Calculated properties

C$_2$H$_4$ on Ir(100), 1.19 nm² cell by r2SCAN+rVV10//rev-vdW-DF2 → average chemisorption or physisorption energy per adsorbate at 0.8 per nm², negative if bound -1.92 eV, average chemisorption or physisorption energy per adsorbate at 1.7 per nm², negative if bound -1.91 eV, average chemisorption or physisorption energy per adsorbate at 2.5 per nm², negative if bound -1.90 eV, average chemisorption or physisorption energy per adsorbate at 3.4 per nm², negative if bound -1.89 eV, average chemisorption or physisorption energy per adsorbate at 4.2 per nm², negative if bound -1.87 eV, average chemisorption or physisorption energy per adsorbate at 5.0 per nm², negative if bound -1.78 eV